First-principles data

cubic IrRhAl₂ in Fm3̄m, cubic, (110) surface, 4.2 Å film | BEEF-vdW | density of electronic states g(E) within roughly 0.2 eV on either side of the Fermi level: 0.641 states/eV per atom
cubic Cs₂NaWF₆ in Fm3̄m, cubic, Naᵢ⁰, 30-atom cell, from the pure elements | rev-vdW-DF2 (remark: doubtful: it includes the strain energy of another functional's geometry) | formation enthalpy: 2.16 eV
tetragonal MgTi₂Ir₂ in P4/mbm, tetragonal | HSE06 | computed energy gap: 0.00 eV
chalcopyrite ZnSiP₂, Hf_Zn, 1 in 8 | r2SCAN (remark: doubtful) | total magnetic moment per cell: 1.925 μ_B
rhombohedral SnZrO₃ in R3̄, rhombohedral, freestanding sheet, 1 layer | rVV10 | harmonic average of the effective mass of holes over crystal directions: 1.560 m_e
rhombohedral NaCa₂AgBr₆ in R3, rhombohedral, In_Ca (site 1 of 2), 1 in 6 | PET-OMat-S (machine-learned potential) | substitution energy E_sub: 4.31 eV
rhombohedral AgAlSe₂ in R3̄m, rhombohedral, (101̄0) surface, 4.3 Å film | r2SCAN | average nearest-neighbor distance ⟨d_NN⟩: 2.500 Å | geometric slab thickness excluding atomic radii: 3.657 Å | minimum nearest-neighbour distance: 2.439 Å
trigonal In₃PSb₂ in P3m1, trigonal, Se_P (site 2 of 2), 1 in 6 | vdW-DF (remark: doubtful: it includes the strain energy of another functional's geometry) | substitution energy E_sub: -0.57 eV
orthorhombic Si₂CSn in Fmm2, orthorhombic | HSE06 (remark: doubtful: it includes the strain energy of another functional's geometry) | formation energy from the elements: 0.42 eV/atom
monoclinic Ba₂Bi₂O₂Se₃ in C2/m, monoclinic, Ge_Bi, 1 in 6 | HSE06 | computed widest band gap in the vicinity of the Fermi level: 1.448 eV | computed energy gap between occupied and unoccupied states: 0.000 eV
orthorhombic CrIn₂Se₄ in Imma, orthorhombic, Cr_In⁰ (6-fold site), 28-atom cell, from the pure elements | HSE06 (remark: doubtful: it includes the strain energy of another functional's geometry) | formation enthalpy: -0.60 eV
rhombohedral MoCo₃Si₄ in R3, rhombohedral, Nᵢ⁰, 32-atom cell, from the pure elements | PET-OMAD-S (machine-learned potential) | formation enthalpy: 1.06 eV
PtTeSe4 in C2/m | rVV10 | density of electronic states g(E) within roughly 0.4 eV on either side of the Fermi level: 0.390 states/eV per atom
MgNbRuAl in F-43m, neutral Al-on-Nb antisite, 32-atom cell, from the pure elements | SCAN (remark: doubtful: it includes the strain energy of another functional's geometry) | formation enthalpy: 0.79 eV
L12 Ni3Sn in Pm-3m | PBEsol+DMFT | largest lasting magnetic moment of any d shell in the paramagnetic regime: 0.092 μ_B | largest instantaneous d-shell magnetic moment: 0.986 μ_B
tetragonal V₂Se in P4/nmm, tetragonal | r2SCAN+D3(BJ) | density of electronic states g(E) within roughly 0.2 eV on either side of the Fermi level: 0.775 states/eV per atom
MgBi2O6 in P42/mnm, Hf substituting for Bi, 1 in 8 | r2SCAN+SOC | computed widest band gap in the vicinity of the Fermi level: 0.495 eV | computed energy gap between occupied and unoccupied states: 0.000 eV [experimental value: MgBi2O6 (P42/mnm): band gap 1.8 eV (approximate, n-type conducting)]
YLuSc2In2O in Cmcm | PBEsol (remark: doubtful: it relaxed to a cell whose proportions differ from the given one's by over 8%) | density of electronic states g(E) within roughly 0.4 eV on either side of the Fermi level: 0.556 states/eV per atom | Y₂Sc₂In₂O–Lu₂Sc₂In₂O mixing energy (I4/mmm endmembers as reference): 1.362 meV atom⁻¹
monoclinic AlB₃N₂P₂ in Cm, monoclinic, freestanding sheet, 1 layer | evGW0@r2SCAN | computed energy gap: 3.73 eV
trigonal ScAl₂In₃N₆ in P31m, trigonal | PET-MAD-S 1.6 (machine-learned potential) | G_H: 71.50 GPa | modulus of elasticity (Hill average): 187.1 GPa | highest Gamma-point phonon wavenumber of the calculated cell: 695.4 cm⁻¹ | AlInN₂–ScInN₂ mixing energy (P3m1 endmembers as reference): -5.872 meV atom⁻¹ | ν_H: 0.308 | polycrystalline P-wave velocity: 6.911 km s⁻¹
orthorhombic WMoTe₄ in Cmm2, orthorhombic, freestanding sheet, 1 layer | r2SCAN | electron affinity (EA): 3.77 eV
trigonal ZrRh₃Zn₂ in P3̄m1, trigonal, (101̄0) surface, 3.8 Å film | HSE06 | E_vac − E_F: 4.02 eV
monoclinic Sb₆S₄Te₅ in Cm, monoclinic, freestanding sheet, 1 layer | HSE06+D3(BJ) (remark: doubtful) | electron affinity (EA): 4.22 eV
rocksalt InSe, (001) surface, 14.5 Å film | LDA | density of electronic states g(E) within roughly 0.2 eV on either side of the Fermi level: 0.459 states/eV per atom
CsRbPdSe2 in C2/m | r2SCAN | Debye temperature derived from elastic moduli: 161.7 K
Zr₃S₂Se₄, V_Zr⁰ (next to 4 S and 2 Se) in a sheet, 27-atom cell | GFN1-xTB (tight binding) | computed widest band gap in the vicinity of the Fermi level: 0.958 eV | computed energy gap between occupied and unoccupied states: 0.958 eV
Pt5SnP in P4/mmm, neutral Sn vacancy, 28-atom cell | r2SCAN | density of electronic states g(E) within roughly 0.4 eV on either side of the Fermi level: 0.255 states/eV per atom
triclinic Mg₆InBi₅ in P1̄, triclinic, (010) surface, 19.6 Å film | HSE06 | computed energy gap: 0.00 eV
Cu3NiAl4 in P4/mmm | r2SCAN+rVV10 (remark: doubtful: it includes the strain energy of another functional's geometry) | formation energy from the elements: -0.34 eV/atom
tetragonal ZrTi₂V₂N₅ in I4/mmm, tetragonal, (110) surface, 8.5 Å film | PBEsol | density of electronic states g(E) within roughly 0.2 eV on either side of the Fermi level: 0.596 states/eV per atom
tetragonal Mg₂Sn₅ in P4/mbm, tetragonal, (101) surface, 7.7 Å film | r2SCAN | density of electronic states g(E) within roughly 0.2 eV on either side of the Fermi level: 0.411 states/eV per atom
tetragonal HfTiCu₃ in P4/nmm, tetragonal, (100) surface, 6.3 Å film | LDA | E_vac − E_F: 3.59 eV